crystal, space group, system, functional, remark, ⁵⁹Co isotropic hyperfine parameter a [MHz], anisotropic ⁵⁹Co hyperfine parameter b (A∥ = a + 2b) [MHz]
monoclinic HfO2, -, "cobalt interstitial (Co(i)), charge +2, spin 1/2, about Ci symmetry, nucleus: Co with 4 O at 1.87 to 1.89 Å and 2 Hf at 2.53 Å, part of the defect and with the most spin", DD-PBE0 on HSE06 geometries, "transition-metal guests' couplings missed their lab check; the orbital term is left out, and may be large", 210, 165
InGaZnO4, P2/m, "cobalt-for-gallium substitution (Co(Ga)), Ga and Zn ordered in rows, charge +1, spin 3/2, about Cs symmetry, nucleus: Co with 5 O at 1.84 to 1.96 Å, part of the defect and with the most spin", hybrid DFT (HSE06), "transition-metal guests' couplings missed their lab check; the ground state is unsure; the orbital term is left out, and may be large", -140, 77.3
diamond cubic Si, Fd-3m, "Al on Si's site next to interstitial Co, charge 0, spin 1, about C3v symmetry, nucleus: Co with 1 Al at 2.42 Å and 9 Si at 2.47 to 2.77 Å, part of the defect and with the most spin", PBEsol on HSE06 geometries, "transition-metal guests' couplings missed their lab check; the orbital term is left out, and may be large", -92.9, 12.4